Computed values

With r²SCAN+D3(BJ), we obtain for V_O⁰ (5-fold site) in orthorhombic Ca₂O₄Pt (Cmmm) (28-atom cell, chemical potentials of the pure elements) a formation energy of 3.87 eV. Calculations on a tetragonal ordered FeGa₀.₂Al₀.₈(110) slab (P4/mmm) (8.1 Å thick film) with DFT (PBEsol) yield an average DOS within approximately ±0.2 eV of the Fermi level of 0.928 states/eV per atom, a spin polarization near the Fermi level of -57.32 % and a maximum site-projected spin moment of 2.042 Bohr magnetons. With DFT (r2SCAN), we obtain for Hᵢ⁰ in rhombohedral C₄CrTa₄V (R-3m) (40-atom cell, chemical potentials of the pure elements) a formation energy of -0.01 eV. Calculations on v_Fe⁰ (site 3 of 3) in orthorhombic Fe₃Pt₃V₂ (Pmmm) (32-atom host supercell) with BEEF-vdW (remark: doubtful) yield an average DOS within approximately ±0.4 eV of the Fermi level of 0.794 states/eV per atom, a spin polarization near the Fermi level of -74.68 %, a total spin magnetic moment of the cell of 12.52 Bohr magnetons and a maximum site-projected spin moment of 2.623 Bohr magnetons. With DFT (r2SCAN), we obtain for a rhombohedral As₂Li₄Sr(11-20) slab (R-3m) (4.4 Å thick film) a theoretical minimum direct energy gap of 0.924 eV. With r²SCAN+rVV10+SOC, we obtain for a monoclinic Au₈Pd₂Y(100) slab (C2/m) (7.2 Å thick film) (remark: doubtful: it includes the strain energy of another functional's geometry) a surface energy per unit area of 1.57 J/m^2. With rVV10, we obtain for a neutral Ta-on-W antisite (site 2 of 2) in TaW3Se8 (Imm2) (24-atom cell) an average DOS within approximately ±0.4 eV of the Fermi level of 0.366 states/eV per atom. With DFT-LDA, we obtain for Cu_As⁰ (next to 3 Ca and 6 Cu) in trigonal AsCaCu (P31m) (27-atom cell, chemical potentials of the pure elements) (remark: doubtful: it includes the strain energy of another functional's geometry) a formation energy of 2.19 eV.